Simulation summary

beta-Si₃N₄ (P6₃/m, #176), C–Al complex (C(Si)–Al(Si)), charge 0, C1 symmetry, local vibrational mode: the highest of 3 by RPBE at r2SCAN's lattice → wave number within the harmonic approximation 1314 1/cm
In-Ga-O in the amorphous phase (In:Ga at. ratio 1:1), In atom (bonded to 6 O at 2.06 to 2.39 Å), defect-free, melt-quenched sample 2 by r2SCAN (remark: such values missed their lab check, which had only other elements; a learned potential made the glass) → ¹¹⁵In NQCC (C_Q) -233 MHz, electric field gradient asymmetry parameter 0.45